DFT results

compound, system, theory, remark, result
amorphous Si3N4 with surface densities of 4.3 NH2 and 4.3 NH per nm², "tricarbonyl(cycloheptatriene)molybdenum adsorbed on a full inhibitor layer of acetic acid (bound by AcOH + NH2* → C2H3O2* + NH3; 4.3 per nm²), supercell area 1.16 nm², p_gas = 10 Pa", transition-state theory on optB88-vdW//r2SCAN+rVV10, not checked against measurements; one patch of a glass that a learned potential made; the slab has a lower form; with estimated vibrations, "log10 of the equilibrium fractional coverage by the intact molecule, ignoring reactions (250 °C) -4.6"
"H-covered Ge(110) surface, apart from the reacting sites", "reaction P(SiH3)3(g) → P(SiH3)2* + SiH3* (dissociative adsorption) at two bonded surface atoms (bare Ge and bare Ge), A = 1.36 nm² per surface cell", r2SCAN+rVV10, -, length of the new P-Ge bond in the product 2.38 Å; length of the new Si-Ge bond in the product 2.40 Å
gas-phase dissociation Cu(OEt) → Cu + OEt, -, B2GP-PLYP-D3(BJ)//ωB97X-D3(BJ), not checked against measurements; a structure keeps a stray imaginary mode, bond dissociation energy at 0 K 2.54 eV
OH-terminated 4H-SiC(0001) (one OH per surface Si atom), "C atom (bonded to 3 H and Al; one of 2 alike) of intact adsorbed AlMe2Cl, at a coverage of 1.02/nm²", r2SCAN ΔSCF on r2SCAN+rVV10 geometries, not checked against measurements; an idealized termination, core-level C 1s binding-energy shift (relative to C bonded to 3 H and Al in gaseous AlMe2Cl) -2.34 eV; initial-state part of the C 1s shift (relative to C bonded to 3 H and Al in gaseous AlMe2Cl) -1.25 eV; final-state (screening) part of the C 1s shift (relative to C bonded to 3 H and Al in gaseous AlMe2Cl) -1.09 eV